Computed values

Calculations on a neutral Al vacancy in Zr2AlC MAX phase in P63/mmc (32-atom cell, from the pure elements) with MACE-MPA-0 (machine-learned potential) yield an E_form of 2.12 eV.
Calculations on a neutral S-site vacancy (next to 3 Zr) in ZrTiS₂Se₂ in No. 156 (24-atom supercell at -3% equibiaxial strain parallel to (0001), pure elements as reservoirs) with PBE+D3(BJ) yield an E_form of 3.45 eV.
With DFT-PBEsol, we obtain for a neutral Sr vacancy in Sr2MgB2S6 in C2/m (33-atom cell, from the pure elements) an E_form of 5.39 eV.
With DFT-PBE, we obtain for a neutral Si-site vacancy in GeSiO₄ in No. 113 (supercell size: 24 atoms, reference: pure elements) an E_form of 13.70 eV.
With DFT-PBEsol, we obtain for neutral interstitial Pt in moncheite (platinum ditelluride) (27-atom supercell, Pt-rich conditions) an E_form of 1.16 eV.
With MACE-MPA-0 (machine-learned potential), we obtain for a neutral Si vacancy (site 2 of 4) in CSi4 in C2/m (30-atom cell, Si-rich) an E_form of 0.46 eV.
Calculations on a neutral Ru-site vacancy (next to 2 Ge, 6 Ru and 5 Si) in Ru₄GeSi₃ in No. 146 (supercell size: 32 atoms, reference: pure elements) with BLYP (remark: doubtful: it includes the strain energy of another functional's geometry) yield an E_form of 0.10 eV.
Calculations on a neutral H interstitial in diamond-cubic germanium in No. 227 (supercell size: 32 atoms, reference: pure elements) with DFT-PBEsol yield an E_form of 1.50 eV.
With LAK, we obtain for a neutral Al-site vacancy (site 2 of 2) in hexagonal Laves phase zirconium dialuminide (36-atom supercell, Al-rich conditions) (remark: doubtful: it includes the strain energy of another functional's geometry) an E_form of 2.37 eV.
With DFT (LDA), we obtain for a neutral Be-on-Si antisite in ZrBeSi in P63/mmc (24-atom cell, from the pure elements) an E_form of 1.58 eV.
Calculations on a neutral Se-site vacancy (site 5 of 5) in Nb₂Mo₂Se₅Te₃ in No. 6 (supercell size: 24 atoms, reference: pure elements) with PBE+D3(BJ) yield an E_form of 2.86 eV.
Calculations on a neutral N interstitial in LiC6 in P6/mmm (42-atom cell, Li-rich) with DFT-PBEsol yield an E_form of 4.74 eV.